{"formula": "one Li atom on free-standing monolayer h-BN with a single B vacancy, at 6% biaxial tension", "xc": "RPBE on r2SCAN+rVV10 geometries", "remark": "not checked against measurements; leaving the opening costs more", "barrier to pass through the sheet from where it lands [eV]": 0.66}
{"formula": "SiH2OC(CH3)(CHC(CH3)(O))(a) → acac(a) + SiH2(a) on NiSi (111) with Ni/Si termination", "case": "acac: acetylacetonate", "xc": "rev-vdW-DF2", "remark": "a lower path, on which other bonds change too, may exist", "O-Si distance in the transition state (breaking bond) [Å]": 2.28, "magnitude of the transition state's imaginary frequency (rigid slab) [cm-1]": 192, "net Bader charge on the adsorbate in the transition state [e]": -1.65, "zero-point correction to the forward barrier [eV]": -0.03}
{"formula": "alpha-quartz SiO2", "sg": "P3221", "case": "interstitial H next to interstitial O, charge -1, atom: O with 2 Si at 1.58 to 1.72 Å, part of the defect", "xc": "PBEsol ΔSCF on r2SCAN geometries", "remark": "such values missed their lab check", "core-level O 1s binding-energy shift (relative to the perfect crystal) [eV]": -2.55}
{"formula": "InGaZnO4 quenched into the amorphous state at 270 K ps⁻¹", "case": "O atom (neighbours Zn at 1.90 Å (which has 4 O), Zn at 2.00 Å (4 O), Zn at 2.02 Å (5 O), Zn at 2.10 Å (4 O); 2.6 Å from the defect) at interstitial H (charge -1; as H on metal; nearest metals Zn at 1.7 Å, Zn at 1.7 Å, Zn at 2.4 Å, Zn at 2.5 Å and Zn at 3.0 Å)", "xc": "HSE06 on r2SCAN geometries", "remark": "such values missed their lab check; a learned potential made the glass; usually not the lowest form at this charge", "quadrupole coupling C_Q of ¹⁷O [MHz]": 4.53, "field-gradient asymmetry η": 0.33}
{"formula": "S dopant at the fcc-Cu Σ17[001](410) STGB", "case": "most stable interstitial segregation site, A = 0.79 nm² per solute atom", "xc": "r2SCAN", "remark": "this method missed its lab check", "segregation energy from a substitutional site in bulk Cu (negative if bound) [eV]": -0.63}
{"formula": "anatase cell of 8 TiO2 units with lead replacing 1 of the titanium atoms and 2 H in the interstices", "case": "energetically most favorable arrangement found, stress-free cell (P2), referred to ideal anatase axes with a ≤ b, mechanically clamped single-domain response at 0 K", "xc": "LDA", "remark": "the same calculation in r2SCAN+rVV10 missed its lab check", "permittivity between fields of ±1 MV/cm (along b)": 34.5, "polarization induced by 1 MV/cm (along b, in the stiffer sense) [μC/cm²]": 2.94, "energy density stored at 1 MV/cm (along b, in the stiffer sense) [J/cm³]": 1.46, "polarization induced by 1 MV/cm (along b, in the softer sense) [μC/cm²]": 2.99, "energy density stored at 1 MV/cm (along b, in the softer sense) [J/cm³]": 1.50}
{"formula": "Bi-doped SiGe (F-43m, 3.7×10²⁰ cm⁻³, 1.56% of Ge sites substituted)", "case": "ordered alloy, neutral dopants in a periodic supercell, undoped r2SCAN lattice parameters, without SOC", "xc": "TASK on r2SCAN geometries", "remark": "not checked against measurements", "spectral weight kept by the unfolded band (at the Fermi surface) [%]": 67, "share of the band on Bi (at the Fermi surface) [%]": 8.3, "share of the band on the replaced atom before doping (at the Fermi surface) [%]": 0.8}
{"formula": "BN", "sg": "F-43m", "case": "Si on B's site, charge -1, atom: Si with 4 N at 1.69 to 1.77 Å and 2 B at 2.07 Å, part of the defect", "xc": "PBEsol ΔSCF on r2SCAN geometries", "remark": "such values missed their lab check; the frozen core may make Si's shifts 10 to 20% too large", "core-level Si 2p binding-energy shift (relative to Si on B's site at charge +1) [eV]": -2.11}
{"formula": "P21/c Hf0.5Zr0.5O2 with 6.25% of the cations replaced by Zn, charge-balanced by O vacancies at 3.12% site concentration", "case": "cell and ions relaxed to zero stress, single Hf15Zr15Zn2O62 SQS cell", "xc": "LDA", "remark": "not checked against measurements", "shortest edge of the pseudocubic cell [Å]": 5.076, "middle edge of the pseudocubic cell [Å]": 5.141, "longest edge of the pseudocubic cell [Å]": 5.229}
{"formula": "baddeleyite-type hafnium dioxide", "case": "interstitial N, spin-polarized, total moment 1 μB at charge state 0 and 0 μB at charge state -1", "xc": "DD-r2SCAN + one-dimensional multiphonon theory with HSE06 coupling", "remark": "the host also self-traps holes; other routes probably dominate; near or past the s-wave limit, so it only shows fast capture; depends on where the coupling is taken; such values missed their lab check badly, and real capture can be far faster", "direct multiphonon capture cross-section at 300 K (hole capture at charge -1) [cm²]": 2.4e-18}
{"formula": "freestanding (101)-oriented Hf0.5Zr0.5O2 thin film 4 cation layers thick, cut from the ferroelectric orthorhombic Pca2_1 phase", "case": "c as the polar axis, Hf layers alternating with Zr layers, 37 Å² surface cell with 3 H2O added to each side and 1 H⁺ removed from the positive side and placed on the negative side", "xc": "one-shot HSE06 on r2SCAN+rVV10 orbitals and geometries", "remark": "not checked against measurements; sensitive to the arrangement of H", "change in ionisation energy from the bare film (from the bulk band edge, mean of both faces) [eV]": -0.15}
{"formula": "amorphous In-Ga-Zn-O (In:Ga:Zn = 4:1:1)", "case": "O atom (bonded to 3 In and 1 Zn; 2.61 Å from the defect) at an O vacancy holding one H (charge -1; as H on metal; the missing O was bonded to 2 In, 1 Ga and 1 Zn; nearest metals Zn at 1.8 Å, In at 1.8 Å, Zn at 2.5 Å, In at 2.7 Å and In at 3.5 Å)", "xc": "LAK on r2SCAN geometries", "remark": "such values missed their lab check; a learned potential made the glass; it may ionize in a larger cell; metals trap two of the electrons, and in HSE06 such forms are almost never as stable as charge +1", "quadrupole coupling C_Q of ¹⁷O [MHz]": 2.22}
{"formula": "elemental silicon (Si)", "case": "Ga–F complex (Ga_Si–F_i), charge 0, C1 symmetry, local vibrational mode: the only one, mainly a stretch of Si-F", "xc": "r2SCAN", "isotope shift of the harmonic wavenumber (³⁰Si in place of ²⁸Si at a Si 1.65 Å from the defect's F) [cm-1]": -7.9}
{"formula": "S substituting for Si at the coincidence interface of Si-terminated NiSi2(111) with Ti-terminated TiN(111)", "case": "one solute atom per 0.88 nm², matched at 7:12 surface cells, rotated by 10.9°, TiN strained by -2.8% and -2.8%", "xc": "r2SCAN", "remark": "not checked against measurements; an idealized interface, with no sites tried inside the TiN; the conductor would break within itself first", "free-surface segregation energy from a substitutional site in bulk NiSi2 (negative if bound) (solute on the TiN fracture surface) [eV]": -4.40}
{"formula": "amorphous In-Ga-Zn-O (In:Ga:Zn = 4:2:3)", "case": "24 Zn atoms, melt-quench model no. 1, without defects", "xc": "HSE06 on r2SCAN geometries", "remark": "such values missed their lab check; a learned potential made the glass", "mean size of the quadrupole coupling C_Q of ⁶⁷Zn (over all) [MHz]": 20.1, "mean size of the quadrupole coupling C_Q of ⁶⁷Zn (over the 18 bonded to 4 O) [MHz]": 20.1, "mean size of the quadrupole coupling C_Q of ⁶⁷Zn (over the 5 bonded to 5 O) [MHz]": 13.6}
{"formula": "amorphous Al2O3 film surface with an areal OH density of 7.2/nm²", "case": "reaction O-H* + SiMe2Cl2 → O-SiMe2Cl* + HCl (SiMe2Cl2 = dichlorodimethylsilane), slab cell with a surface area of 1.11 nm²", "xc": "r2SCAN+rVV10", "remark": "one patch of a glass that a learned potential made; the slab has a lower form", "Bader charge of the reacting O atom at the transition state [e]": -1.49, "Bader charge of the reacting H atom at the transition state [e]": 0.62, "Bader charge of the reacting Si atom at the transition state [e]": 2.96, "Bader charge of the reacting Cl atom at the transition state [e]": -0.75}
{"formula": "SiO2/Si(110) (model 2)", "case": "O atom (bonded to 2 Si at 1.62 to 1.65 Å with an angle of 150°; 3.5 Å from the defect's centre; 0.1 Å into the amorphous SiO2 from the interface) at a Si dangling bond (backed by three Si, a centre of the Pb family) (charge 0; spin moment 1 μB; 1.2 Å into the Si from the interface) in a stack", "xc": "PBEsol ΔSCF on HSE06 geometries", "remark": "atoms' shifts narrowly missed their lab check; one small model of the interface", "initial-state part of the O 1s shift (relative to the same atom without the defect) [eV]": 0.01, "final-state (screening) part of the O 1s shift (relative to the same atom without the defect) [eV]": -0.02}
{"formula": "wurtzite AlN with B on 8.33% of the cation sites and Y on 8.33% of the cation sites", "case": "stress-free, one quasi-random Al40B4Y4N48 cell", "xc": "LDA", "static permittivity perpendicular to c (at fixed strain)": 9.57, "static permittivity along c (at fixed strain)": 11.22}
{"formula": "the reaction N(CH3)2* + N2H4* → HN(CH3)2* + NH2NH* on Mo(321)", "xc": "optB88-vdW//rev-vdW-DF2", "remark": "the same calculation in rev-vdW-DF2 missed its lab check; a much lower path may exist", "activation barrier from the separately adsorbed reactants [eV]": 1.12}
{"formula": "lanthanum–cerium co-doped tetragonal ZrO2 (P42/nmc), on 6.25% and 3.12% of cation sites respectively, with 1.56% of O sites vacant as compensation", "case": "cell and ions relaxed to zero stress, single Zr29La2CeO63 SQS cell", "xc": "r2SCAN+rVV10", "remark": "this method missed its lab check", "energy relative to the polar Pca21 phase [meV per formula unit]": -3.7}
{"formula": "Cl-covered Ge(001)-2×1", "case": "reaction P(SiH3)3(g) + Cl* → P(SiH3)2* + SiH3Cl(g) (exchange with a surface group; the two bonds swap partners) at a surface Ge atom, lateral cell area of 2.56 nm²", "xc": "r2SCAN+rVV10", "remark": "not checked against measurements", "activation barrier (from the adsorbed state) [eV]": 0.64, "transition-state energy (relative to the separated reactants) [eV]": 0.29, "reverse barrier (from the adsorbed products) [eV]": 0.75, "overall barrier (largest rise from any state to a later one, desorption included) [eV]": 0.64}
{"formula": "Si vacancy near the interface of pseudomorphic Si0.75Ge0.25 on Si(001)", "case": "Si side of interface 1, 2.0 Å in, site bound to 4 Si", "xc": "r2SCAN", "remark": "one site in one model; a nearby site is lower; a lower state of another sort isn't counted; the same calculation in HSE06 missed its lab check", "effective correlation energy U (charge +1) [eV]": 0.08, "effective correlation energy U (charge 0) [eV]": 0.46, "effective correlation energy U (charge -1) [eV]": 0.13}
{"formula": "AlHBr* → AlH* + Br* on Al/Sc-terminated Al3Sc(111)", "xc": "RPBE//rev-vdW-DF2", "activation barrier from the adsorbed reactant [eV]": 0.35}
{"formula": "β-gallia", "sg": "C2/m, no. 12", "case": "Ge at the Ga position, 1 × 10²⁰ defects per cm³ on tetrahedral gallium sites, each of charge +1, excluding scattering by free electrons and holes", "xc": "HSE06 (partly with r2SCAN force constants) + T-matrix and Boltzmann transport", "remark": "the same calculation in r2SCAN missed its lab check on dopants that give free carriers; the defect's scattering is probably a little low", "mean phonon-defect scattering rate from the force-constant change alone (1.5 THz) [ns⁻¹]": 0.27, "mean phonon-defect scattering rate from the force-constant change alone (2 THz) [ns⁻¹]": 1.8, "mean phonon-defect scattering rate from the force-constant change alone (3 THz) [ns⁻¹]": 6.7, "mean phonon-defect scattering rate from the force-constant change alone (4 THz) [ns⁻¹]": 23, "mean phonon-defect scattering rate from the force-constant change alone (6 THz) [ns⁻¹]": 18}
{"formula": "gallium monophosphide (GaP)", "case": "Ru at the Ga position, spin-polarized, total moment 0 μB at charge state +1 and 1 μB at charge state 0", "xc": "HISS", "remark": "such values missed their lab check", "emission width at 0 K (electron capture at charge +1) [eV]": 0.18, "emission width at 0 K (hole capture at charge 0) [eV]": 0.17}
{"formula": "gas-phase dissociation SiEtCl⁻ → SiCl + C2H5⁻", "xc": "ωB97M-V//ωB97X-D3(BJ)", "remark": "not checked against measurements", "dissociation energy at 0 K [eV]": 4.04}
{"formula": "dangling bond on a Ge atom bound to three Si atoms in the vicinity of the unstrained Si0.75Ge0.25(001)–SiO2 interface", "case": "0.5 Å into the Si0.75Ge0.25 from interface 2, total charge +1, reaction: Ge-H + H in a bond of the channel → bare Ge + H2", "xc": "HISS + transition-state theory with a kT/h prefactor", "remark": "one path at one site in one model; the same calculation in HSE06 missed its lab check", "log10 of the zero-point-corrected reverse rate per second (at 125 °C)": 2.2, "log10 of the zero-point-corrected reverse rate per second (at 400 °C)": 6.8}
{"formula": "antipolar Pbca phase of ZrO2 with 25% Ti substitution on the cation sublattice", "case": "cell and ions relaxed to zero stress, single Zr24Ti8O64 SQS cell", "xc": "r2SCAN+rVV10", "remark": "not checked against measurements", "calculated band gap (counting any defect levels) [eV]": 3.00}
{"formula": "Pd2Si", "sg": "P-62m", "case": "F trapped at a vacancy of Si, the lowest of the inequivalent Si sites, F next to 1 Si, host Si displaced off the lattice sites, including the vacancy's formation, F taken from F2 gas, removed Si referred to the pure element", "xc": "r2SCAN+rVV10 on rescaled r2SCAN geometries", "remark": "not checked against measurements", "solution energy (without zero-point energy) [eV]": 0.47, "solution energy (with zero-point energy from r2SCAN) [eV]": 0.48}
{"formula": "gas-phase dissociation TaCl4(OEt)⁺ → TaCl3(OEt)⁺ + Cl", "xc": "ωB97M-V//ωB97X-D3(BJ)", "remark": "not checked against measurements", "dissociation energy at 0 K [eV]": 0.52}
{"formula": "gaseous Zn(NHMe)⁻", "case": "singlet, anion of: (methylamido)zinc", "xc": "ωB97X-D3(BJ)", "Hirshfeld charge on the Zn atom [e]": -0.44, "Hirshfeld charge on the methylamido ligand [e]": -0.56}
{"formula": "reaction AlH(Cp)* → Al(Cp)* + H* on Al-terminated RuAl(100)", "xc": "harmonic transition-state theory on optB88-vdW//rev-vdW-DF2", "remark": "the same calculation in rev-vdW-DF2 missed its lab check on barriers", "log10 of the forward rate constant in s⁻¹ (200 °C)": 7.9, "log10 of the forward rate constant in s⁻¹ (300 °C)": 8.9, "log10 of the forward rate constant in s⁻¹ (400 °C)": 9.6, "log10 of the backward rate constant in s⁻¹ (300 °C, per site at unit coverages)": 12.4}